{"compound": "Nb2AlC MAX phase", "space_group": "P63/mmc", "system": "Pd substituting for Al, 1 in 8", "method": "DFT-r2SCAN", "density of states within about 0.4 eV of the Fermi energy [states/eV per atom]": 0.420}
{"compound": "V3Ta2TiC3", "space_group": "P3m1", "method": "optB86b-vdW", "density of states within about 0.4 eV of the Fermi energy [states/eV per atom]": 0.661}